GaIn3SSe3 (R3m), at 1 gigapascals / PET-OMat-S+D3(BJ) (machine-learned potential) (remark: without LO-TO splitting) / highest phonon wavenumber at q = 0 (without LO–TO splitting): 270 cm-1
La2Zn (C2/c) / optB88-vdW / DOS near EF (about ±0.2 eV): 1.139 states/eV per atom
Cu4ErIn (F-43m), fixed ErAuCu4 cell / WC / magnetic moment per atom: 0.4 μB per atom
GaIn3Sb2 (P-3m1) / PBEsol / ΔHf: 0.0 eV atom⁻¹
CdPb4Te5 (I4/mmm) / PBEsol (remark: doubtful: the gap is so narrow that the bands may be inverted) / hole effective mass mh* harmonically averaged over directions: 0.145 m_0
Mg4CdZnO6 (P-3m1) / mBJ / hole effective mass mh* harmonically averaged over directions: 1.880 m_0
InN2Sc (Pmn21) / PBEsol (remark: without LO-TO splitting) / highest phonon wavenumber at q = 0 (without LO–TO splitting): 618 cm-1
MnNbPt2 (P4/mmm) / PET-OMat-S (machine-learned potential) (remark: without LO-TO splitting) / highest phonon wavenumber at q = 0 (without LO–TO splitting): 197 cm-1
NiRuSc2 (P4/mmm), at 20 gigapascals / HSE06 (remark: doubtful) / DOS near EF (about ±0.2 eV): 0.308 states/eV per atom / Fermi velocity averaged over the Fermi surface: 4.478 10⁵ m/s
C6Si5Ti (P3m1) / PBEsol / ΔHf: -0.2 eV atom⁻¹
LaS4Sc3 (Pm-3m), biaxial ε∥ = +1.5%, (001) plane / HSE12 / DOS near EF (about ±0.2 eV): 0.447 states/eV per atom / E_strain: 6.992 meV per atom / half-trace of the in-plane stress tensor (compression negative): 3.587 GPa
In3N4Ti (Pm) / PET-OMAD-S (machine-learned potential) / incompressibility: 133 GPa
HfSe2Te2Ti (Pm), biaxial ε∥ = +1.5%, (100) plane / vdW-DF-C09 / DOS near EF (about ±0.2 eV): 0.316 states/eV per atom / E_strain: 3.583 meV per atom / half-trace of the in-plane stress tensor (compression negative): 1.666 GPa
BeCd2Se4Zn (R3m) / r2SCAN / ΔHf: -0.7 eV atom⁻¹
BrCsF2 (R-3m) / PBEsol / incompressibility: 18 GPa
ZnPt2In (Pmm2) / BLYP / DOS near EF (about ±0.2 eV): 0.292 states/eV per atom / Fermi velocity averaged over the Fermi surface: 10.43 10⁵ m/s